Calculated properties

| Formula | Space group | System | Functional | Remark | Result | experiment |
|---|---|---|---|---|---|---|
| delafossite CuO2Y | #166 | (11-20) in-plane biaxial strain of -2% | DD-RSH-CAM+SOC | - | calculated band gap 4.73 eV | unstrained CuO2Y (phase not stated): optical gap 3.5 eV |
| Cu5Sn | #155 | - | HSEsol | - | calculated band gap 0.00 eV | Cu5Sn (phase not stated): band gap 0 eV (metallic, no gap) |
| boron nitride | #187 | - | AFQMC | - | E_coh 6.768 eV/atom | BN (zincblende, F-43m): cohesive energy 6.7 eV per atom |
| Y2O2BrI | P4mm | - | MACE-MPA-0+D3(BJ) (machine-learned potential) | doubtful: it relaxed to a cell whose proportions differ from the given one's by over 8%; without LO-TO splitting | highest Γ-point phonon frequency 506 cm^-1 | - |
| Ag2Ga2GeO6 | #12 | at p = 9 GPa | DD-r2SCANH | - | calculated direct band gap 3.680 eV | - |
| Mo4Nb3Ta2 | #164 | - | HSE06 hybrid DFT | doubtful: it includes the strain energy of another functional's geometry | E_f -0.17 eV/atom | - |
| Al2B4N3P3 | C222 | - | PET-OMat-S (machine-learned potential) | - | bulk elastic modulus 176 GPa | - |
| SrSnF6 | R-3 | - | r2SCAN meta-GGA | - | V/N 13.2 Å³/atom | - |
| NbPd4 | #87 | (001) in-plane biaxial strain of -0.5% | HSE06 hybrid DFT | - | N(E) within ~0.2 eV of E_F 0.528 states/eV per atom; E(ε) − E(0) 0.399 meV per atom; mean in-plane stress (negative in compression) -0.862 GPa | - |
| S2Sc2Te | #71 | (100) in-plane biaxial strain of +4.5% | r2SCAN meta-GGA | - | longest S–X distance (X = first-shell neighbor) 2.692 Å; strain along the (100) plane normal -2.100 % | - |
| sodium azide | #166 | initial symmetry R-3m | DFT (PBEsol) | - | V/N 14.6 Å³/atom | - |
| Ir2TaV | #119 | - | PBEsol+DMFT | - | maximum long-time d-shell magnetic moment in the paramagnetic phase 0.428 μB; instantaneous d-shell moment (maximum over sites) 1.887 μB; mass enhancement m*/m 1.262 | - |
| Si3Y4Zn | #123 | - | HSE06 hybrid DFT | - | calculated band gap 0.00 eV | - |
| Cd2HgMg3Te6 | #156 | - | DFT (PBEsol) | - | V/N 33.8 Å³/atom | - |
| Zn4TeSe3 | P-43m | - | PET-MAD-S 1.6 (machine-learned potential) | - | E_f -0.79 eV/atom | - |
| MgSe3TeZn3 | #25 | in the CdZn3Se3Te lattice | HSE06 hybrid DFT | - | calculated direct band gap 2.078 eV | - |
| CuHgSe2 | #156 | - | DFT (PBEsol) | - | C33 117.4 GPa; C44 10.88 GPa; Voigt-Reuss-Hill Poisson ratio ν_VRH 0.400; longitudinal acoustic velocity (polycrystalline average) 3.270 km s⁻¹; polycrystalline transverse sound velocity 1.338 km s⁻¹; θ_D from the mean sound velocity 157.1 K | - |
| CNP2Ta4 | #164 | in the V4CP2N lattice | HSE12 | - | calculated band gap 0.00 eV | - |
| GaInSSe2 | #160 | - | PBEsol+D3 | - | V/N 24.1 Å³/atom | - |
| LaWN3 | Pmc21 | - | BEEF-vdW | - | V/N 13.4 Å³/atom | - |
| anti-CdI2-type tungsten semicarbide | - | - | SG4 | - | bulk resistivity × MFP, basal plane 8.291 10⁻¹⁶ Ω m²; ρλ along the c-axis 5.737 10⁻¹⁶ Ω m² | - |
| Au2InSb | #6 | - | r2SCAN meta-GGA | - | E_f -0.13 eV/atom | - |
| hafnium ditelluride | #166 | - | optB86b-vdW | - | N(E) within ~0.2 eV of E_F 0.272 states/eV per atom; mean carrier speed at the Fermi energy 5.002 10⁵ m/s | - |
| CdSSeZn | #160 | -3% uniaxial strain parallel to [0001] | r2SCAN meta-GGA | - | a-axis length 4.086 Å; c-axis length 19.70 Å; mass density 5.051 g/cc; ⟨d_NN⟩ 2.443 Å; minimum first-shell coordination distance d_min of Se 2.416 Å; longest Se–X distance (X = first-shell neighbor) 2.582 Å | - |
| As2Ga2InSb | #44 | - | HSE12 | - | calculated direct band gap 0.671 eV; orientationally averaged effective hole mass (harmonic average) 0.102 m0 | - |
| PdS2SeSn | #12 | - | r2SCAN+rVV10 | without LO-TO splitting | highest Γ-point phonon frequency 373 cm^-1 | - |
| AsBa2O6Y | #225 | in the Ba2ScAsO6 lattice | GW (G₀W₀@HSE06) | - | calculated band gap 6.78 eV | - |
| Cr2TaW | #225 | - | HSEsol | - | calculated band gap 0.00 eV | - |
| Ge2NbTaZr2 | #115 | - | revTPSS | - | E_f -0.77 eV/atom | - |
| HLiO3Pr2 | #71 | - | MACE-MPA-0 (machine-learned potential) | without LO-TO splitting | highest Γ-point phonon frequency 1403 cm^-1 | - |
| Bi4CdGa4Te | #160 | - | r2SCAN meta-GGA | - | V/N 32.7 Å³/atom | - |
| Cd2HgZnTe4 | Pm | - | DFT-LDA | - | V/N 32.0 Å³/atom | - |